Computed values

[r2SCAN] rubidium lutetium oxide (RbLuO2) (R-3m), H(i)⁰, supercell size: 28 atoms: largest shift of a host atom = 0.204 Å
[PBEsol] WSiC2 (P3m1), Li(i)⁰, supercell size: 32 atoms: largest shift of a host atom = 0.157 Å
[PBE] lithium hafnium fluoride (Li2HfF6) (P-31m), Hf(i)⁰, supercell size: 27 atoms: largest shift of a host atom = 3.676 Å
[r2SCAN] Zn2SiO4 (I-42d), neutral Si interstitial, 28-atom cell: largest shift of a host atom = 1.281 Å
[PBE] barium iodide (BaI2) (P31m), Ba(i)⁰, supercell size: 27 atoms: largest shift of a host atom = 1.487 Å
[PBEsol] SiC (I-4m2), Li(i)⁰, 32-atom supercell at +1% (001) epitaxial strain: largest shift of a host atom = 0.089 Å
[PBE] Ge13Si3 (Cm), Li(i)⁰, supercell size: 32 atoms: largest shift of a host atom = 0.089 Å
[PBEsol] lanthanum antimonide (La5Sb3) (P6_3/mcm), La(i)⁰, supercell size: 32 atoms (remark: doubtful: the result may have an error that comes from the set-up or the analysis): largest shift of a host atom = 2.334 Å
[PBEsol] SiSn (F-43m), Li(i)⁰, supercell size: 32 atoms: largest shift of a host atom = 0.046 Å
[PBEsol] SnSiC2 (P3m1), V(Sn)⁰ (site 2 of 3), supercell size: 36 atoms (remark: doubtful): largest shift of a host atom = 0.091 Å
[PBE] MnFeV2O7 (C2), neutral O vacancy (site 2 of 4), 33-atom cell: largest shift of a host atom = 0.415 Å
[r2SCAN] InBP2 (P3m1), V(P)⁰ (4-fold site), supercell size: 36 atoms: largest shift of a host atom = 0.401 Å
[r2SCAN] ε-Fe2N-type W2C, H(i)⁰, supercell size: 27 atoms: largest shift of a host atom = 0.042 Å
[PBEsol] low cristobalite (SiO2), H(i)⁰, supercell size: 24 atoms: largest shift of a host atom = 0.034 Å
[PBE] SnSi4C5 (R3m), C(i)⁰, supercell size: 30 atoms: largest shift of a host atom = 0.741 Å
[PBE+D3(BJ)] SnSSe (P-3m1), Sn(i)⁰, supercell size: 24 atoms: largest shift of a host atom = 0.274 Å
[PBEsol] Si2CGe (P3m1), Cu(i)⁰, supercell size: 32 atoms: largest shift of a host atom = 0.673 Å
[rev-vdW-DF2] WSeTe (Pm), W(i)⁰, supercell size: 24 atoms: largest shift of a host atom = 0.968 Å
[PBEsol] Hf2ReIr intermetallic (Fm-3m), O(i)⁰, supercell size: 32 atoms: largest shift of a host atom = 0.376 Å
[LDA] ScCu2InO4 (P-3m1), neutral Sc interstitial, 32-atom cell: largest shift of a host atom = 0.823 Å
[PBEsol] Hf2GeSiO8 (I-4m2), neutral O interstitial, 48-atom cell: largest shift of a host atom = 0.743 Å
[PBEsol] MgCo4O8 (R3m), neutral O interstitial, 26-atom cell: largest shift of a host atom = 0.133 Å
[r2SCAN] PdHf2 intermetallic (Fm-3m), O(i)⁰, supercell size: 24 atoms: largest shift of a host atom = 0.141 Å
[PBE] aluminum nitride (AlN), Al(i)⁰, supercell size: 36 atoms: largest shift of a host atom = 0.883 Å
[PBE+D3(BJ)] ZrTiS2Se2 (P-3m1), H(i)⁰, supercell size: 24 atoms: largest shift of a host atom = 0.098 Å
[PBEsol] Ti4C3 (C2/m), neutral C interstitial, under +3% of biaxial strain in the (10-10) plane, 28-atom cell: largest shift of a host atom = 0.700 Å
[PBEsol] SiGe3N4O2 (P1), neutral O interstitial, 30-atom cell: largest shift of a host atom = 0.524 Å
[PBE] MgCd5S3Se3 (P3m1), O(i)⁰, supercell size: 36 atoms: largest shift of a host atom = 0.584 Å
[PBE] magnesium hafnium tantalum oxide (MgHfTa2O8) (C2), Hf(i)⁰, supercell size: 24 atoms: largest shift of a host atom = 0.401 Å
[PBEsol] Cd5SeTe4 (Cm), neutral Te interstitial, 30-atom cell: largest shift of a host atom = 1.373 Å
[r2SCAN] rock-salt PbS, Li(i)⁰, supercell size: 32 atoms: largest shift of a host atom = 0.324 Å
[PBEsol] TaSiC2 (P3m1), Si(i)⁰, supercell size: 36 atoms: largest shift of a host atom = 2.118 Å